r2SCAN meta-GGA run on ScAgGa, thin (100)-oriented layer, approximately 9 Å in thickness, {11-20}-oriented in the parent hexagonal frame, gold in place of the outermost silver finished: density of states within about 0.2 eV of the Fermi level = 0.649 states/eV per atom
r2SCAN meta-GGA run on Hf3Si, thin (111)-oriented layer, roughly 7 angstroms thick finished: density of states within about 0.2 eV of the Fermi level = 1.135 states/eV per atom
r2SCAN meta-GGA run on Ag2In2Sn in P4/mbm, (100) surface, 12.3 Å film (remark: doubtful) finished: density of states within about 0.2 eV of the Fermi level = 0.381 states/eV per atom
r2SCAN meta-GGA run on orthorhombic LaCoGe2 in Cmcm, no. 63, (001) surface plane, thickness t = 6.3 Å finished: density of states within about 0.2 eV of the Fermi level = 0.647 states/eV per atom
rVV10 run on NbW2S3Te3 in Cm finished: density of states within about 0.2 eV of the Fermi level = 0.422 states/eV per atom
r2SCAN meta-GGA run on orthorhombic Cu2GeSTe2 in Imm2, no. 44 finished: density of states within about 0.2 eV of the Fermi level = 0.256 states/eV per atom
DFT-LDA run on orthorhombic Ti6CrGa5 in Immm, no. 71, (001) surface plane, thickness t = 6.0 Å finished: density of states within about 0.2 eV of the Fermi level = 1.371 states/eV per atom, largest spin moment on one atom = 1.200 μB
rev-vdW-DF2 run on Cu7Zn2, thin (10-10)-oriented layer, thickness of about 12 Å, with substitution of the outermost Cu by Ni finished: density of states within about 0.2 eV of the Fermi level = 0.420 states/eV per atom
r2SCAN+SOC run on K2NbCl6 in P-3m1 finished: density of states within about 0.2 eV of the Fermi level = 1.033 states/eV per atom
r2SCAN+D3(BJ) run on monoclinic CaMg2Cu2 in C2/m, no. 12, (010) surface plane, thickness t = 8.1 Å finished: density of states within about 0.2 eV of the Fermi level = 0.500 states/eV per atom
r2SCAN meta-GGA run on rhombohedral SrAg2Zn in R-3m, no. 166 finished: density of states within about 0.2 eV of the Fermi level = 0.425 states/eV per atom, mean Fermi velocity = 7.912 10⁵ m/s
r2SCAN+D3(BJ)-ATM run on monoclinic La3Pt2Ge4 in C2/m, no. 12, (010) surface plane, thickness t = 8.7 Å finished: density of states within about 0.2 eV of the Fermi level = 0.721 states/eV per atom
DFT (PBEsol) run on tetragonal NbWMo3 in I4mm, no. 107, (100) surface plane, thickness t = 9.5 Å finished: density of states within about 0.2 eV of the Fermi level = 0.978 states/eV per atom
HSE06 hybrid DFT run on BaRh2In in R-3m, (10-10) surface, 5.3 Å film finished: density of states within about 0.2 eV of the Fermi level = 0.497 states/eV per atom
DFT-LDA run on tetragonal Mo4AlS8 in I-4m2, no. 119, (001) surface plane, thickness t = 9.7 Å finished: density of states within about 0.2 eV of the Fermi level = 0.417 states/eV per atom, largest spin moment on one atom = 0.000 μB
HSE06 hybrid DFT run on rhombohedral Ca2BiS in R-3m, no. 166, (11-20) surface plane, thickness t = 6.0 Å (remark: doubtful) finished: density of states within about 0.2 eV of the Fermi level = 0.308 states/eV per atom
PBEsol+D3(BJ) run on BaSrAu4 in P6/mmm finished: density of states within about 0.2 eV of the Fermi level = 0.330 states/eV per atom
optB88-vdW run on Ni2AuGa, (100) film, about 9 Å thick (on the ordered crystal's own axes), with Pd for the outermost Ni finished: density of states within about 0.2 eV of the Fermi level = 0.469 states/eV per atom
r2SCAN meta-GGA run on monoclinic Ca8RhAg2 in C2/m, no. 12, (100) surface plane, thickness t = 8.7 Å finished: density of states within about 0.2 eV of the Fermi level = 0.645 states/eV per atom
BEEF-vdW run on epsilon-Ti2N finished: density of states within about 0.2 eV of the Fermi level = 0.490 states/eV per atom
r2SCAN meta-GGA run on orthorhombic CaPdNiAl5 in Imm2, no. 44, (010) surface plane, thickness t = 10.9 Å finished: density of states within about 0.2 eV of the Fermi level = 0.438 states/eV per atom
DFT (PBEsol) run on Co2AgAl4 in R-3m, (11-20) surface, 5.6 Å film finished: density of states within about 0.2 eV of the Fermi level = 0.780 states/eV per atom, spin polarisation near the Fermi level = -29.29 %, largest spin moment on one atom = 1.034 μB
HSE06 hybrid DFT run on Pd2Au6Al, thin (100)-oriented layer, ~14 Å thick, indexed on the ordered crystal's axes finished: density of states within about 0.2 eV of the Fermi level = 0.271 states/eV per atom
HSE06 hybrid DFT run on tetragonal YPtAg2 in I4/mmm, no. 139 finished: density of states within about 0.2 eV of the Fermi level = 0.269 states/eV per atom, mean Fermi velocity = 7.300 10⁵ m/s